Simulation summary

Hf<sub>5</sub>S<sub>6</sub>Se<sub>4</sub> in No. 8 (biaxially strained by -1% in the (001) plane) was studied in SevenNet-0+D3(BJ) (machine-learned potential), where its strain-induced change in total energy equals 1.987 meV/atom and its mean biaxial stress (tension positive) equals -1.441 GPa.
Within rVV10, alpha-GeSe in No. 62 (biaxially strained by -1% in the (100) plane) is found to have a strain-induced change in total energy of 1.421 meV/atom and a mean biaxial stress (tension positive) of -0.937 GPa.
Ba<sub>2</sub>SbI in No. 123 (biaxially strained by +0.8% in the (001) plane) was studied in PET-OMAD-S (machine-learned potential), where its strain-induced change in total energy equals 1.080 meV/atom and its mean biaxial stress (tension positive) equals 0.507 GPa.
Within GFN1-xTB (tight binding), zinc-blende AlP (uniaxial strain ∥ [001]: -1.5%) is found to have a strain-induced change in total energy of 0.998 meV/atom and an applied uniaxial stress (σ > 0 for tension) of -0.975 GPa.
Within RPBE, spinel CdIn2O4 in Fd-3m (-3% biaxial strain in the (110) plane, other dimensions held) is found to have a strain-induced change in total energy of 23.27 meV/atom and a mean biaxial stress (tension positive) of -8.782 GPa.
Within PBE, MoW<sub>2</sub>Si<sub>6</sub> in No. 21 (biaxially strained by +2.4% in the (001) plane) is found to have a strain-induced change in total energy of 18.07 meV/atom and a mean biaxial stress (tension positive) of 8.536 GPa.
GeSi<sub>3</sub> in No. 31 (biaxially strained by +1.5% in the (010) plane) was studied in GFN1-xTB (tight binding), where its strain-induced change in total energy equals 4.997 meV/atom and its mean biaxial stress (tension positive) equals 2.317 GPa.
Within MACE-MPA-0 (machine-learned potential), TaTi<sub>2</sub>CrC<sub>4</sub> in No. 65 (uniaxial strain ∥ [001]: -2%) is found to have a strain-induced change in total energy of 5.687 meV/atom and an applied uniaxial stress (σ > 0 for tension) of -9.231 GPa.
Al<sub>3</sub>Ga<sub>3</sub>NAs<sub>5</sub> in No. 25 ((001) biaxial strain, ε<sub>∥</sub> = +1.6%, ε<sub>⊥</sub> = 0) was studied in MACE-MPA-0 (machine-learned potential), where its strain-induced change in total energy equals 5.118 meV/atom and its mean biaxial stress (tension positive) equals 2.346 GPa.
ilmenite-type ZnTiO3 in R-3 (-2.4% biaxial strain in the (11-20) plane) was studied in MACE-MPA-0 (machine-learned potential), where its strain-induced change in total energy equals 10.82 meV/atom and its mean biaxial stress (tension positive) equals -6.926 GPa.
Ti<sub>3</sub>CaBa<sub>2</sub>O<sub>9</sub> in No. 65 (under +3.6% shear between [001] and [100]) was studied in r²SCAN, where its strain-induced change in total energy equals 6.069 meV/atom and its τ<sub>shear</sub> equals 4.391 GPa.
Within CHGNet 0.3.0 (machine-learned potential), Al<sub>2</sub>PtCo in No. 123 (biaxially strained by +1% in the (001) plane) is found to have a strain-induced change in total energy of 1.191 meV/atom and a mean biaxial stress (tension positive) of 1.389 GPa.